Calculated properties

formula	space group	system	theory	E_form (E_F at midgap) [eV]
RhF3	R-3c, no. 167	Rh self-interstitial (Rh_i), under the most favorable growth conditions for the defect	r2SCAN with HSE06 band edges	4.04